{"formula": "trigonal MgZnO₂", "sg": "P3m1", "xc": "SevenNet-l3i5 (machine-learned potential)", "relative energy E_rel (reference: Cm structure) [meV/atom]": -0.92}
{"formula": "zinc-blende GeC", "sg": "F-43m", "xc": "PBE", "relative energy E_rel (reference: Cm structure) [meV/atom]": -335.1}
{"formula": "2H-SiC", "sg": "P63mc", "xc": "optB86b-vdW", "relative energy E_rel (reference: Cm structure) [meV/atom]": -274.4}
{"formula": "CuPt-ordered InGaSb₂", "xc": "optB86b-vdW", "remark": "doubtful: it includes the strain energy of another functional's geometry", "relative energy E_rel (reference: Cm structure) [meV/atom]": -72.40}
{"formula": "ilmenite-type ZnSnO₃", "xc": "rigid-ion Morse (force field)", "relative energy E_rel (reference: Cm structure) [meV/atom]": -171.8}
{"formula": "trigonal GaAlN₂", "sg": "P3m1", "xc": "r2SCAN", "relative energy E_rel (reference: Cm structure) [meV/atom]": 1.92}
{"formula": "SiSn", "sg": "P63/mmc", "xc": "GFN1-xTB (tight binding)", "relative energy E_rel (reference: Cm structure) [meV/atom]": 218.9}